DFT results

At the r2SCAN meta-GGA level, rhombohedral Mg2InTi3S8 [R-3m, #166] shows an electrons per atom (filled shells, In 5s) of 1.0, a band centre from the Fermi level (filled shells, In 5s) of -7.29 eV, an electrons per atom (filled shells, In 5p) of 1.6, an electrons per atom (filled shells, Ti 3d) of 2.6, a band centre from the Fermi level (filled shells, Ti 3d) of -2.72 eV and an electrons per atom (filled shells, S 3p) of 4.9.
At the r2SCAN+rVV10 level, monoclinic Ca2MgSb2 [P21/c, #14] shows an electrons per atom (filled shells, Sb 5s) of 1.8, a band centre from the valence band top (filled shells, Sb 5s) of -8.80 eV, an electrons per atom (filled shells, Sb 5p) of 4.9 and a band centre from the valence band top (filled shells, Sb 5p) of -1.83 eV.
At the r2SCAN+rVV10 level, La5SbSe4 [Immm] shows an electrons per atom (filled shells, La 5d) of 2.1, an electrons per atom (filled shells, La 4f) of 0.2, a band centre from the Fermi level (filled shells, La 4f) of -2.18 eV, an electrons per atom (filled shells, Sb 5s) of 1.4, a band centre from the Fermi level (filled shells, Sb 5s) of -9.38 eV and an electrons per atom (filled shells, Sb 5p) of 3.6.
According to r2SCAN meta-GGA, orthorhombic Zr5Ru6In [Immm, #71] has an electrons per atom (filled shells, Zr 4d) of 2.9, a band centre from the Fermi level (filled shells, Zr 4d) of -2.70 eV, an electrons per atom (filled shells, Ru 4d) of 7.4, a band centre from the Fermi level (filled shells, Ru 4d) of -2.38 eV, an electrons per atom (filled shells, In 5s) of 1.1 and a band centre from the Fermi level (filled shells, In 5s) of -6.60 eV.
According to r2SCAN meta-GGA, tetragonal Ac2AgO4 [I4/mmm, #139] has an electrons per atom (filled shells, O 2p) of 4.7 and a band centre from the Fermi level (filled shells, O 2p) of -1.94 eV.
At the r2SCAN meta-GGA level, Sr2ZnPN [P21/m] shows an electrons per atom (filled shells, Zn 3d) of 9.9, a band centre from the valence band top (filled shells, Zn 3d) of -7.05 eV, an electrons per atom (filled shells, P 3p) of 4.8, a band centre from the valence band top (filled shells, P 3p) of -2.13 eV, an electrons per atom (filled shells, N 2p) of 4.8 and a band centre from the valence band top (filled shells, N 2p) of -1.60 eV.
According to r2SCAN meta-GGA, orthorhombic Ba2RuRhGa6 [Immm, #71] has an electrons per atom (filled shells, Ba 5p) of 5.9, a band centre from the Fermi level (filled shells, Ba 5p) of -14.07 eV, an electrons per atom (filled shells, Ru 4d) of 7.5, a band centre from the Fermi level (filled shells, Ru 4d) of -2.94 eV, an electrons per atom (filled shells, Rh 4d) of 8.4 and a band centre from the Fermi level (filled shells, Rh 4d) of -3.50 eV.
According to r2SCAN meta-GGA, trigonal YAgAu2Zn2 [P-3m1, #164] has an electrons per atom (filled shells, Y 4d) of 2.3, a band centre from the Fermi level (filled shells, Y 4d) of -2.68 eV, an electrons per atom (filled shells, Ag 4d) of 9.8, a band centre from the Fermi level (filled shells, Ag 4d) of -5.05 eV, an electrons per atom (filled shells, Au 5d) of 9.7 and a band centre from the Fermi level (filled shells, Au 5d) of -5.03 eV.